Crystal	Space group	Method	Result
ScZrGa2	Amm2	r2SCAN meta-GGA	Ga 4p PDOS per atom integrated over occupied states 2.5; Ga 4p-band center vs. EF (occupied states) -2.25 eV
CeCd3P3	P63/mmc	r2SCAN meta-GGA	Ce 5d PDOS per atom integrated over occupied states 2.0; Ce 4f PDOS per atom integrated over occupied states 1.3; occupied Ce 4f band center relative to the valence band maximum -0.23 eV; Cd 4d PDOS per atom integrated over occupied states 10; occupied Cd 4d band center relative to the valence band maximum -9.03 eV; P 3p PDOS per atom integrated over occupied states 4.4
LaNb6Sn6	P6/mmm	r2SCAN meta-GGA	La 5d PDOS per atom integrated over occupied states 2.4; La 5d-band center vs. EF (occupied states) -1.99 eV; La 4f PDOS per atom integrated over occupied states 0.1; La 4f-band center vs. EF (occupied states) -1.73 eV; Nb 4d PDOS per atom integrated over occupied states 4.3; Nb 4d-band center vs. EF (occupied states) -1.86 eV
Ni4Sb3Se5	R3	r2SCAN meta-GGA	Se 4p PDOS per atom integrated over occupied states 4.4; Se 4p-band center vs. EF (occupied states) -4.09 eV
Sc8Ag2Sn	C2/m	r2SCAN meta-GGA	Sc 3d PDOS per atom integrated over occupied states 1.9; Sc 3d-band center vs. EF (occupied states) -1.07 eV; Ag 4d PDOS per atom integrated over occupied states 9.7; Ag 4d-band center vs. EF (occupied states) -5.40 eV; Sn 5s PDOS per atom integrated over occupied states 1.5; Sn 5s-band center vs. EF (occupied states) -7.71 eV
NbCoNiRh	Pmmm	r2SCAN meta-GGA	Rh 4d PDOS per atom integrated over occupied states 8.3; Rh 4d-band center vs. EF (occupied states) -3.56 eV
Li2AgSbBr6	R3	r2SCAN+rVV10	Ag 4d PDOS per atom integrated over occupied states 9.9; occupied Ag 4d band center relative to the valence band maximum -2.27 eV; Sb 5s PDOS per atom integrated over occupied states 2.0; occupied Sb 5s band center relative to the valence band maximum -7.85 eV; Sb 5p PDOS per atom integrated over occupied states 2.1; Br 4p PDOS per atom integrated over occupied states 5.5
C12H16CoN2O8	Imm2	r2SCAN+rVV10	N 2p PDOS per atom integrated over occupied states 3.2; occupied N 2p band center relative to the valence band maximum -5.35 eV; H 1s PDOS per atom integrated over occupied states 0.5; occupied H 1s band center relative to the valence band maximum -7.33 eV; Co 3d PDOS per atom integrated over occupied states 7.2; occupied Co 3d band center relative to the valence band maximum -1.83 eV
Au2SbAs	R-3m	r2SCAN meta-GGA	Au 5d PDOS per atom integrated over occupied states 9.6; Au 5d-band center vs. EF (occupied states) -4.85 eV; Sb 5s PDOS per atom integrated over occupied states 1.9; Sb 5s-band center vs. EF (occupied states) -9.35 eV; Sb 5p PDOS per atom integrated over occupied states 3.2; Sb 5p-band center vs. EF (occupied states) -3.69 eV
C17H11N2O4Re	P-1	r2SCAN+rVV10	N 2p PDOS per atom integrated over occupied states 3.3; occupied N 2p band center relative to the valence band maximum -5.50 eV; H 1s PDOS per atom integrated over occupied states 0.7; occupied H 1s band center relative to the valence band maximum -6.55 eV; Re 5d PDOS per atom integrated over occupied states 5.7; occupied Re 5d band center relative to the valence band maximum -2.91 eV
V14FeRu	P4/mmm	r2SCAN meta-GGA	V 3d PDOS per atom integrated over occupied states 4.0; V 3d-band center vs. EF (occupied states) -1.44 eV; Fe 3d PDOS per atom integrated over occupied states 6.8; Fe 3d-band center vs. EF (occupied states) -2.13 eV; Ru 4d PDOS per atom integrated over occupied states 7.3; Ru 4d-band center vs. EF (occupied states) -3.18 eV
MgPdTe	C2	r2SCAN meta-GGA	Pd 4d PDOS per atom integrated over occupied states 9.5; occupied Pd 4d band center relative to the valence band maximum -3.09 eV; Te 5s PDOS per atom integrated over occupied states 1.8; occupied Te 5s band center relative to the valence band maximum -12.15 eV; Te 5p PDOS per atom integrated over occupied states 4.8; occupied Te 5p band center relative to the valence band maximum -3.73 eV